DFT results

(11-20) Hg2 S1 Te1 surface in R3m, 6.6 Å thick | DFT-r2SCAN | electron affinity 4.41 eV
(001) diamond cubic elemental silicon surface, H-passivated thin film, t = 4.1 Å | DFT-r2SCAN | distance between the film's outermost nuclei other than H 2.668 Å | shortest distance between two atoms other than H 2.340 Å